Computed values

crystal & symmetry & theory & remark & heat of formation [eV per atom] & experimental value \\
\hline
MgCdPb$_{2}$O$_{4}$ & P4mm & SCAN & doubtful: it includes the strain energy of another functional's geometry & -1.47 & - \\
Hf2Al3C4 & P63/mmc & DFT-LDA & doubtful: it includes the strain energy of another functional's geometry & -0.57 & - \\
HfSiC$_{2}$ & P3m1 & optB88-vdW & doubtful: it includes the strain energy of another functional's geometry & -0.24 & - \\
MgY$_{2}$NiAg & Cmmm & BLYP & - & -0.45 & - \\
Ga$_{3}$Al$_{2}$N$_{2}$As$_{3}$ & R3m & DFT (PBE) & - & -0.30 & - \\
Mn$_{3}$Co$_{3}$Ni$_{2}$N$_{2}$ & P$\bar{4}$m2 & optB88-vdW & doubtful: it includes the strain energy of another functional's geometry & -0.12 & - \\
BiSbTe$_{3}$ & Cm & PBE+D3(BJ) & - & -0.12 & - \\
Zr4Mo2BN & P-3m1 & DFT (PBE) & - & -0.31 & - \\
diruthenium phosphide (Ru$_{2}$P) & P$\bar{6}$2m & WC & doubtful: it includes the strain energy of another functional's geometry & -0.38 & - \\
InBP2 & P-4m2 & DFT (r2SCAN) & - & -0.02 & - \\
Mg$_{2}$SSe & Cm & DFT-LDA & - & -1.30 & - \\
CuInF$_{2}$Cl$_{2}$ & P4mm & RPBE & doubtful: it includes the strain energy of another functional's geometry & -1.13 & - \\
MoTiS$_{4}$ & P$\bar{4}$m2 & DFT (PBEsol) & - & -0.64 & - \\
Ag$_{2}$ClI & R$\bar{3}$m & PET-OMat-S (machine-learned potential) & - & -0.41 & - \\
Ta$_{2}$Ru$_{2}$NiCo$_{3}$ & C2/m & DFT (PBE) & doubtful: it includes the strain energy of another functional's geometry & -0.18 & - \\
PbGeSi$_{14}$ & P$\bar{4}$2m & PET-OMAD-S (machine-learned potential) & - & 0.09 & - \\
Pb$_{2}$TiNbO$_{6}$ & P4/mmm & DFT (PBEsol) & - & -2.27 & - \\
LuHf$_{2}$NbO$_{8}$ & Cmm2 & DFT (PBE) & doubtful: it includes the strain energy of another functional's geometry & -3.29 & - \\
InGa2Al2Sb5 & Cm & RPBE & doubtful: it includes the strain energy of another functional's geometry & -0.18 & - \\
Sn$_{4}$PbGeSe$_{6}$ & C2/m & PET-OMAD-S (machine-learned potential) & - & -0.42 & - \\
Ag$_{3}$NbS$_{4}$ & P$\bar{4}$3m & MACE-MPA-0 (machine-learned potential) & - & -0.48 & - \\
Sn5Si3C4 & Pm & DFT-LDA & doubtful: it includes the strain energy of another functional's geometry & 0.65 & - \\
Ti$_{2}$NbN$_{3}$ & C2/m & DFT (r2SCAN) & doubtful: it includes the strain energy of another functional's geometry & -1.66 & - \\
Zr$_{2}$SeS & Imm2 & DFT (r2SCAN) & - & -1.69 & - \\
monoclinic lanthanum tantalate & - & r²SCAN+rVV10 & doubtful: it includes the strain energy of another functional's geometry & -3.61 & - \\
MoTiSi$_{2}$ & P$\bar{6}$m2 & DFT (PBE) & - & -0.37 & - \\
Ge$_{2}$Bi$_{2}$STe$_{4}$ & Cm & PET-OMat-S (machine-learned potential) & - & -0.12 & - \\
BaMnSb$_{2}$ & I4/mmm & MACE-MPA-0 (machine-learned potential) & - & -0.48 & - \\
Ni$_{8}$In$_{2}$Se & P4/mmm & AM05 & doubtful: it includes the strain energy of another functional's geometry & -0.12 & - \\
WS2 & P42/mnm & DFT-LDA & - & -0.67 & WS2 (P63/mmc): formation enthalpy = -62 kcal/mol, or -0.896 eV/atom (298 K) \\
κ-Co$_{3}$AlC & Pm$\bar{3}$m & DFT-LDA & doubtful: it includes the strain energy of another functional's geometry & -0.32 & - \\
MgZn$_{2}$SeTe$_{2}$ & Cm & DFT (PBEsol) & - & -0.61 & - \\